DFT results

r²SCAN ΔSCF on r²SCAN+rVV10 geometries gives a C atom (in C8H20N2OTa; bonded to 2 H, N and C; one of 2 alike) of the adsorbed product of the step O-Ta(NtBu)(NEt2)2* + H2O → O-Ta(NtBu)(NEt2)(OH)* + HNEt2 (earlier: Ta(NtBu)(NEt2)3 binds at O-H and loses NEt2 as HNEt2) on hydroxylated monoclinic HfO2(-111) surface (2.3 terminal OH/nm², 2.3 bridging OH/nm²) (adsorbate coverage of 0.76 per nm²) (remark: its lab check passed, but had no case like this; the product may have lower forms) a core-level C 1s binding energy (from the vacuum level of the adsorbate-free surface, calibrated to one measured line) of 290.99 eV.
HSE06 ΔSCF on r²SCAN+rVV10 geometries gives a C atom (in C9H24N3O3Zr; bonded to H, N, C and O) of the adsorbed product of the step O-Zr(NEtMe)3* + O3 → O-Zr(NEtMe)2(NMeCHMe-OOOH)* (earlier: Zr(NEtMe)4 binds at O-H and loses NEtMe as HNEtMe) on α-cristobalite SiO2(101) surface with 4.9 single silanol groups per nm² (adsorbate coverage of 0.61 per nm²) (remark: its lab check passed, but had no case like this; the product may have lower forms) a core-level C 1s binding energy (from the vacuum level of the adsorbate-free surface, calibrated to one measured line) of 292.24 eV.
PBEsol ΔSCF on r²SCAN+rVV10 geometries predicts that a C atom (bonded to H, O and 2 C; C-O 1.42 Å, C-C 1.52 Å) of intact adsorbed Hf(OiPr)4 on bare Ru(0001) (coverage 0.63 per nm²) (remark: its lab check passed, but had no case like this; a charge-transfer final state, so the main line may lie higher) has a core-level C 1s binding energy (from the Fermi level, calibrated to one measured line) of 286.33 eV.